First-principles data

| formula | symmetry | method | remark | result |
|---|---|---|---|---|
| LiBaErS3 | Cmcm | DFT-r2SCAN | - | mean Bader basin volume (Li) 3.2 Å³; mean Bader basin volume (Ba) 26.5 Å³; mean Bader basin volume (Er) 14.8 Å³; mean Bader basin volume (S) 31.7 Å³ |
| tetragonal Mg2IrAg | #123 | DFT-r2SCAN | - | formation energy -0.29 eV per atom |
| tetragonal HfPt4Cu3 | #139 | DFT-r2SCAN | metallic, and in good metals electrons carry most of the heat | bulk over shear modulus 2.98; longitudinal sound speed 4.29 km/s; transverse sound speed 2.07 km/s; mean sound speed 2.32 km/s; Debye temperature 284 K; minimum lattice thermal conductivity 0.79 W/(m K) |
| cubic Sc3CSb | #221 | DFT-r2SCAN | - | states at the Fermi level 0.59 per eV per atom |